{"formula": "F_O defect in a-In-Ga-Zn-O with a cation ratio of In:Ga:Zn = 3:2:1", "case": "on a host O site, original nearest neighbours Ga (1.86 Å), Ga (1.95 Å) and In (2.15 Å)", "xc": "DFT (r2SCAN)", "remark": "a learned potential made the glass; not checked against measurements; one site in one model; a lower form exists; includes a lasting rearrangement of the glass", "Fermi level, counted upwards from the conduction band minimum, at which the ion takes two electrons and parts into a neutral O vacancy and a distant ion (charge +1) [eV]": 1.05}
{"formula": "F_O defect in a-In-Ga-Zn-O with a cation ratio of In:Ga:Zn = 4:1:1", "case": "at an O position whose bonds to In were 2.12, 2.15, 2.17 and 2.20 Å long before the defect was created", "xc": "DFT (r2SCAN)", "remark": "a learned potential made the glass; not checked against measurements; one site in one model", "Fermi level, counted upwards from the conduction band minimum, at which the ion takes two electrons and parts into a neutral O vacancy and a distant ion (charge +1) [eV]": 1.05}
{"formula": "one F atom replacing one O atom in amorphous In-Ga oxide (In:Ga atomic ratio 2:1)", "case": "first coordination shell of the O site before defect formation: Ga 1.85 Å, In 2.17 Å, In 2.18 Å, Ga 2.23 Å", "xc": "HSE06 (relaxed in HSE06)", "remark": "a learned potential made the glass; not checked against measurements; one site in one model", "Fermi level, counted upwards from the conduction band minimum, at which the ion takes two electrons and parts into a neutral O vacancy and a distant ion (charge +1) [eV]": 0.76}
{"formula": "one F atom replacing one O atom in amorphous In-Ga oxide (In:Ga atomic ratio 1:1)", "case": "oxygen position formerly bound to three gallium atoms at 1.89, 1.92 and 2.20 Å and one indium atom at 2.16 Å", "xc": "DFT (r2SCAN)", "remark": "a learned potential made the glass; not checked against measurements; one site in one model", "Fermi level, counted upwards from the conduction band minimum, at which the ion takes two electrons and parts into a neutral O vacancy and a distant ion (charge +1) [eV]": 0.70}
{"formula": "one F atom replacing one O atom in amorphous In-Ga oxide (In:Ga atomic ratio 3:1)", "case": "where the host O had one 1.85 Å bond to Ga and three bonds to In of 2.17, 2.31 and 2.32 Å", "xc": "DD-PBE0", "remark": "a learned potential made the glass; not checked against measurements; one site in one model", "Fermi level, counted upwards from the conduction band minimum, at which the ion takes two electrons and parts into a neutral O vacancy and a distant ion (charge +1) [eV]": 0.60}
{"formula": "F_O defect in a-In-Ga-Zn-O with a cation ratio of In:Ga:Zn = 2:1:2", "case": "O site originally coordinated by two Zn at 2.03 and 2.08 Å and two In at 2.11 and 2.25 Å", "xc": "DFT (r2SCAN)", "remark": "a learned potential made the glass; not checked against measurements; one site in one model; includes a lasting rearrangement of the glass", "Fermi level, counted upwards from the conduction band minimum, at which the ion takes two electrons and parts into a neutral O vacancy and a distant ion (charge +1) [eV]": 0.80}
{"formula": "one Cl atom replacing one O atom in amorphous Ga-Zn oxide (Ga:Zn atomic ratio 2:1)", "case": "first coordination shell of the O site before defect formation: Ga 1.94 Å, Zn 1.97 Å, Zn 1.98 Å, Ga 2.13 Å", "xc": "DD-PBE0", "remark": "a learned potential made the glass; not checked against measurements; one site in one model", "Fermi level, counted upwards from the conduction band minimum, at which the ion takes two electrons and parts into a neutral O vacancy and a distant ion (charge +1) [eV]": -0.61}
{"formula": "F_O defect in a-In-Ga-Zn-O with a cation ratio of In:Ga:Zn = 1:3:2", "case": "O site with bonds of 1.79 Å to Ga, 1.94 and 2.10 Å to Zn and 2.41 Å to In before substitution", "xc": "DD-PBE0", "remark": "a learned potential made the glass; not checked against measurements; one site in one model", "Fermi level, counted upwards from the conduction band minimum, at which the ion takes two electrons and parts into a neutral O vacancy and a distant ion (charge +1) [eV]": -0.50}
{"formula": "F_O defect in a-In-Ga-Zn-O with a cation ratio of In:Ga:Zn = 1:1:4", "case": "on a fourfold-coordinated O site with Zn (1.91, 1.95, 1.96 Å) and In (2.18 Å) neighbors in the pristine host", "xc": "HSE06 (relaxed in HSE06)", "remark": "a learned potential made the glass; not checked against measurements; one site in one model", "Fermi level, counted upwards from the conduction band minimum, at which the ion takes two electrons and parts into a neutral O vacancy and a distant ion (charge +1) [eV]": 0.65}
{"formula": "F_O defect in a-In-Ga-Zn-O with a cation ratio of In:Ga:Zn = 1:1:2", "case": "where the host O had one 1.82 Å bond to Ga and two bonds to Zn of 1.96 and 1.97 Å", "xc": "HSE06 (relaxed in HSE06)", "remark": "a learned potential made the glass; not checked against measurements; one site in one model", "Fermi level, counted upwards from the conduction band minimum, at which the ion takes two electrons and parts into a neutral O vacancy and a distant ion (charge +1) [eV]": 0.44}
{"formula": "Cl_O defect in a-In-Ga-Zn-O with a cation ratio of In:Ga:Zn = 10:1:1", "case": "O site, d(In–O) = 2.01, 2.12, 2.14 Å in the defect-free cell", "xc": "HISS", "remark": "a learned potential made the glass; not checked against measurements; one site in one model; includes a lasting rearrangement of the glass", "Fermi level, counted upwards from the conduction band minimum, at which the ion takes two electrons and parts into a neutral O vacancy and a distant ion (charge +1) [eV]": 0.19}
{"formula": "F on O's site in amorphous Ga-Zn oxide (Ga:Zn = 1:2)", "case": "at an O site originally bonded to Ga at 1.87 Å, Zn at 1.99 Å, Zn at 2.20 Å, Zn at 2.21 Å", "xc": "DFT (r2SCAN)", "remark": "a learned potential made the glass; not checked against measurements; one site in one model", "Fermi level, counted upwards from the conduction band minimum, at which the ion takes two electrons and parts into a neutral O vacancy and a distant ion (charge +1) [eV]": 0.26}
{"formula": "one Cl atom replacing one O atom in amorphous Ga-Zn oxide (Ga:Zn atomic ratio 5:1)", "case": "site-averaged value", "xc": "DFT (r2SCAN)", "remark": "a learned potential made the glass; not checked against measurements", "Fermi level, counted upwards from the conduction band minimum, at which the ion takes two electrons and parts into a neutral O vacancy and a distant ion (charge +1) [eV]": -0.13}
{"formula": "F on O's site in amorphous In-Ga-Zn oxide (In:Ga:Zn = 2:1:1)", "case": "at an O site originally bonded to Zn at 1.99 Å, Zn at 2.02 Å, In at 2.15 Å, In at 2.17 Å", "xc": "HISS", "remark": "a learned potential made the glass; not checked against measurements; one site in one model", "Fermi level, counted upwards from the conduction band minimum, at which the ion takes two electrons and parts into a neutral O vacancy and a distant ion (charge +1) [eV]": 0.52}